Computed values

Ga<sub>4</sub>AsP<sub>3</sub> (space group P-43m, cubic) was studied in r2SCAN+rVV10, where its volumetric mass density equals 4.49 g/cm3, its energy relative to competing phases equals 6 meV atom⁻¹ and its E<sub>coh</sub> per atom equals 3.72 eV per atom.
Ge8Te7Se (space group R3m) was studied in r2SCAN+rVV10, where its volumetric mass density equals 6.02 g/cm3, its energy relative to competing phases equals 37 meV atom⁻¹ and its E<sub>coh</sub> per atom equals 3.35 eV per atom.
Within r2SCAN+rVV10, Cs<sub>2</sub>Mg<sub>2</sub>(NH<sub>2</sub>)Br<sub>5</sub> (space group Amm2, orthorhombic) is found to have a volumetric mass density of 3.92 g/cm3, an energy relative to competing phases of -2 meV atom⁻¹ and an E<sub>coh</sub> per atom of 3.38 eV per atom.
Al<sub>15</sub>WO<sub>24</sub> (space group R32, rhombohedral) was studied in DFT (r2SCAN), where its volumetric mass density equals 4.64 g/cm3, its energy relative to competing phases equals 59 meV atom⁻¹ and its E<sub>coh</sub> per atom equals 6.41 eV per atom.
Within r2SCAN+rVV10, MgS<sub>5</sub>Cl<sub>4</sub> (space group P1, triclinic) is found to have a volumetric mass density of 2.12 g/cm3, an energy relative to competing phases of 80 meV atom⁻¹ and an E<sub>coh</sub> per atom of 2.92 eV per atom.
Li3Cd28VSe32 (space group P-42m) was studied in DFT (r2SCAN), where its volumetric mass density equals 5.27 g/cm3, its energy relative to competing phases equals 35 meV atom⁻¹ and its E<sub>coh</sub> per atom equals 2.65 eV per atom.
Within rev-vdW-DF2, Pm4C2O (space group R-3m) is found to have a volumetric mass density of 7.20 g/cm3, an energy relative to competing phases of 0 meV atom⁻¹ and a density of states at the Fermi level of 0.38 per eV per atom.
Within DFT (r2SCAN), YBi(BO3)2 (space group R-3) is found to have a volumetric mass density of 5.54 g/cm3, an energy relative to competing phases of 23 meV atom⁻¹ and an E<sub>coh</sub> per atom of 6.24 eV per atom.
CaNiO3 (space group P6322) was studied in DFT (r2SCAN), where its volumetric mass density equals 4.00 g/cm3, its energy relative to competing phases equals -19 meV atom⁻¹ and its E<sub>coh</sub> per atom equals 4.98 eV per atom.
Within DFT (r2SCAN), sodium yttrium orthosilicate (NaYSiO<sub>4</sub>) (space group Pnma, orthorhombic) is found to have a volumetric mass density of 3.69 g/cm3, an energy relative to competing phases of -30 meV atom⁻¹ and an E<sub>coh</sub> per atom of 6.25 eV per atom.
Within r2SCAN+rVV10, CsCuSiS3 (space group P21/c) is found to have a volumetric mass density of 3.33 g/cm3, an energy relative to competing phases of 46 meV atom⁻¹ and an E<sub>coh</sub> per atom of 4.08 eV per atom.
Within r2SCAN+rVV10, Sr<sub>4</sub>Bi<sub>6</sub>O<sub>13</sub> (space group Amm2, orthorhombic) is found to have a volumetric mass density of 7.50 g/cm3, an energy relative to competing phases of 3 meV atom⁻¹ and an E<sub>coh</sub> per atom of 4.59 eV per atom.
Experiment gives RuO2 (P42/mnm) a cohesive energy of 5.02 eV per atom (heats of formation). Experiment gives RuO2 (tetragonal, P42/mnm) a density of 6.97 g/cm³ (relative density). Within r2SCAN+rVV10, ruthenium dioxide (RuO<sub>2</sub>) (space group Pnma, orthorhombic) is found to have a volumetric mass density of 6.45 g/cm3, an energy relative to competing phases of 128 meV atom⁻¹, an E<sub>coh</sub> per atom of 5.24 eV per atom and a density of states at the Fermi level of 0.24 per eV per atom.
Within r2SCAN+rVV10, RbSbS<sub>3</sub> (space group Pca2<sub>1</sub>, orthorhombic) is found to have a volumetric mass density of 3.44 g/cm3, an energy relative to competing phases of 41 meV atom⁻¹ and an E<sub>coh</sub> per atom of 3.23 eV per atom.
MgGa<sub>2</sub>SnAs<sub>4</sub> (space group I-42m, tetragonal) was studied in r2SCAN+rVV10, where its volumetric mass density equals 4.87 g/cm3, its energy relative to competing phases equals 24 meV atom⁻¹ and its E<sub>coh</sub> per atom equals 3.35 eV per atom.
Y<sub>7</sub>ThN<sub>8</sub> (space group P4<sub>3</sub>32, cubic) was studied in DFT (r2SCAN), where its volumetric mass density equals 6.67 g/cm3, its energy relative to competing phases equals 0 meV atom⁻¹, its E<sub>coh</sub> per atom equals 6.51 eV per atom and its density of states at the Fermi level equals 0.12 per eV per atom.